At the r2SCAN level, Pt2AlO6 [P42/mnm] (remark: the magnetic order is undecided) shows a magnetic moment per atom of 0.08 μB per atom.
At the PBEsol level, AlBaLa5O2Sn [P4/mmm] shows a G-modulus of 37 GPa and a Young modulus of 93 GPa.
At the r2SCAN level, GeNi2PSr2 [P21] shows a bulk modulus B of 76 GPa.
At the r2SCAN level, BaInO2Sc3 [P4/nmm] shows an E_form of -1.94 eV per atom.